Computed values

Q: What does PBEsol give for a (1 0 0)-oriented surface of tetragonal MnFeCoNi intermetallic (space group I-4m2, #119) (6.9 Å thick) (remark: doubtful)?
A: The magnetic moment per atom is 1.1 Bohr magnetons per atom.

Task: estimate the LDA result for a (1 1 0)-oriented surface of tetragonal Sc3CoZn2 intermetallic (space group P4/mmm, #123) (9.0 Å thick).
Answer: magnetic moment per atom 0.0 Bohr magnetons per atom

Q: What does r2SCAN give for CoGaGe (space group P4/nmm)?
A: The magnetic moment per atom is 0.2 Bohr magnetons per atom.

Task: estimate the r2SCAN result for a (110) thin film of Y4RuCu3 intermetallic (t ≈ 7 Å, outermost Cu atoms replaced with Mn).
Answer: magnetic moment per atom 1.0 Bohr magnetons per atom

Q: What does HISS give for orthorhombic TbSeO3Cl (0 1 0) (space group Pnma, #62) (3.5 Å thick)?
A: The magnetic moment per atom is 1.0 Bohr magnetons per atom.

Task: estimate the r2SCAN result for MnRu2As (space group Fm-3m).
Answer: magnetic moment per atom 1.0 Bohr magnetons per atom

Q: What does r2SCAN+D3(BJ) give for a sheet of DySBr (space group Pmmn) (2 layers)?
A: The magnetic moment per atom is 1.7 Bohr magnetons per atom.

Q: What does PBEsol give for MnBeSe2 (space group P-4m2)?
A: The magnetic moment per atom is 1.2 Bohr magnetons per atom.

Task: estimate the LDA+SOC result for tetragonal Fe2Co intermetallic (space group I4/mmm, #139).
Answer: magnetic moment per atom 2.3 Bohr magnetons per atom

Q: What does r2SCAN give for orthorhombic SrEu3Mg4Bi8 intermetallic (space group Amm2, #38)?
A: The magnetic moment per atom is 1.3 Bohr magnetons per atom.

Task: estimate the r2SCAN result for a (11-20) thin film of LaFe2Si (lanthanum iron silicide) (thickness t ≈ 8 Å (ordered-cell indices)).
Answer: magnetic moment per atom 1.0 Bohr magnetons per atom

Q: What does v2-sregTM give for hexagonal EuCdSn intermetallic (space group P6_3mc, #186)?
A: The magnetic moment per atom is 2.3 Bohr magnetons per atom.

Q: What does PBEsol give for orthorhombic VLaO3 (1 0 0) (11.0 Å thick) (remark: not the ground state)?
A: The magnetic moment per atom is 0.4 Bohr magnetons per atom.

Task: estimate the PBEsol result for Fe6PdPt3Ni4 (space group P1).
Answer: magnetic moment per atom 1.5 Bohr magnetons per atom

Task: estimate the HISS result for a (1 1 0)-oriented surface of cubic NpO2 (neptunium oxide) (space group Fm-3m, #225) (5.6 Å thick).
Answer: magnetic moment per atom 1.0 Bohr magnetons per atom

Q: What does HSEsol give for FeCoPt (space group I4mm)?
A: The magnetic moment per atom is 1.9 Bohr magnetons per atom.

Task: estimate the HSE12 result for Pt6Ni5Al (space group C2/m).
Answer: magnetic moment per atom 0.7 Bohr magnetons per atom

Task: estimate the HSE06 result for a (10-10)-oriented surface of hexagonal MoCo5 intermetallic (space group P-62m, #189) (11.3 Å thick).
Answer: magnetic moment per atom 1.5 Bohr magnetons per atom

Task: estimate the LDA result for the (100) surface of TiNbO4 (space group Pmma) (3.9 Å film).
Answer: magnetic moment per atom 0.1 Bohr magnetons per atom

Q: What does r2SCAN give for a (1 0 0)-oriented surface of orthorhombic BaSr2RhO5 (barium strontium rhodium oxide) (space group Immm, #71) (3.8 Å thick)?
A: The magnetic moment per atom is 0.1 Bohr magnetons per atom.

Q: What does PBEsol give for tetragonal Ir3Co4 intermetallic (space group I4/mmm, #139)?
A: The magnetic moment per atom is 0.9 Bohr magnetons per atom.

Q: What does HSE06 give for a (1 0 0)-oriented surface of monoclinic Fe2Co3Ni2 intermetallic (space group C2/m, #12) (7.7 Å thick)?
A: The magnetic moment per atom is 2.0 Bohr magnetons per atom.

Task: estimate the r2SCAN result for Ni.
Answer: magnetic moment per atom 0.8 Bohr magnetons per atom
Experimentally, it has a saturation moment per atom of 0.6 μB (fcc).

Task: estimate the HSEsol result for a (1 1 0)-oriented surface of tetragonal Ir2CoZn intermetallic (space group P4mm, #99) (7.6 Å thick).
Answer: magnetic moment per atom 0.6 Bohr magnetons per atom

Q: What does PBEsol give for orthorhombic MnCo2PdNi4 intermetallic (space group Pmmm, #47)?
A: The magnetic moment per atom is 1.1 Bohr magnetons per atom.

Task: estimate the HSE06 result for trigonal SrRuAlO6 (strontium ruthenium aluminum oxide) (space group P312, #149).
Answer: magnetic moment per atom 0.1 Bohr magnetons per atom

Q: What does HISS give for a (1 1 0)-oriented surface of tetragonal IrNi3 intermetallic (space group P4/mmm, #123) (11.0 Å thick) (remark: doubtful: the cells may be in different spin or electronic states, so their differences needn't come from the stated change)?
A: The magnetic moment per atom is 1.0 Bohr magnetons per atom.

Task: estimate the PBEsol result for the (100) surface of Sr2CoOsO6 (space group I4/m) (8.2 Å film) (remark: doubtful).
Answer: magnetic moment per atom 0.2 Bohr magnetons per atom

Task: estimate the PBEsol result for tetragonal Ti4RhCo intermetallic (space group P4/mmm, #123).
Answer: magnetic moment per atom 0.0 Bohr magnetons per atom

Q: What does BEEF-vdW give for tetragonal MoGaO4 (molybdenum gallium oxide) (space group I4_1md, #109)?
A: The magnetic moment per atom is 0.2 Bohr magnetons per atom.

Q: What does LDA give for a (10-10)-oriented surface of hexagonal FeCo5 intermetallic (space group P-62m, #189) (11.1 Å thick)?
A: The magnetic moment per atom is 1.7 Bohr magnetons per atom.

Q: What does PBEsol give for monoclinic Mn2Fe3 intermetallic (space group C2/m, #12)?
A: The magnetic moment per atom is 0.4 Bohr magnetons per atom.